When a slab model of the (100) surface of potassium cuprate(III) (KCuO2) (about 9 Å thick, with Na for the outermost K) is calculated with r²SCAN, the calculated smallest direct gap is 1.077 eV.
We ran HSE06 on the (110) surface of SnPo [F-43m] (7.6 Å film) and found that its calculated smallest direct gap is 1.097 eV.
When a slab model of the (11-20) surface of KPZn (about 8 Å thick) is calculated with N12, the calculated smallest direct gap is 1.528 eV.
When the (11-20) surface of Ag6TeO6 [R-3] (5.1 Å film) is calculated with r²SCAN, the calculated smallest direct gap is 0.327 eV.
We ran HSE06 on the (0 1 0) face of CdMgS2 [Pmmn] (13.2 Å film) and found that its calculated smallest direct gap is 2.276 eV.
We ran HSE12 on the (1 0 0) face of Bi2Ca2SSr2 [I4/mmm] (5.2 Å film) and found that its calculated smallest direct gap is 1.684 eV.
We ran HSE03 on the (11-20) face of AlHPRb [P63mc] (7.9 Å film) and found that its calculated smallest direct gap is 2.376 eV.
When the (1 0 0) face of CdHg2SeTe2 [Cmc21] (6.7 Å film) is calculated with HISS+SOC, the calculated smallest direct gap is 2.197 eV.
When the (11-20) surface of Ga2AlBAs4 [R3m] (9.6 Å film) is calculated with r²SCAN, the calculated smallest direct gap is 1.145 eV.
We ran HSE06 on BiIrTe [P213] and found that its calculated smallest direct gap is 1.280 eV.
We ran HSE06 on the (1 0 0) face of mercury sulfide (HgS) [Pmmn] (8.4 Å film) and found that its calculated smallest direct gap is 1.651 eV. As measured, bulk HgS (red, P3121) has a band gap of 2.07 eV.
We ran HSEsol on AsBaCaCdP [Cmc21] and found that its calculated smallest direct gap is 1.516 eV.